compound; space group; case; theory; remark; relative energy vs. the P2/c polymorph [meV per atom]
M'-type yttrium tantalate; -; Pc before optimization; DFT-r2SCAN; -; 0.00
cubic ordered Si₀.₅Sn₀.₅; Pm3̄m; -; optB88-vdW; doubtful: it includes the strain energy of another functional's geometry; 208.4
SnGe; F-43m; -; WC; doubtful: it includes the strain energy of another functional's geometry; -70.25